Computed values

PBEsol+D3(BJ) predicts that CdZnSnPbAs4 (space group I-4) (remark: doubtful: it includes the strain energy of another functional's geometry) has an energy of mixing from CdZnSn2As4 and CdZnPb2As4 in the I-4 structure of 2.797 meV/atom.